Computed values

r2SCAN meta-GGA gives the point defect Rh_In in GaInZnO₄ (No. 160) (ordered cell, neutral defect) a displacement of Rh from the lattice site of 0.01 Å.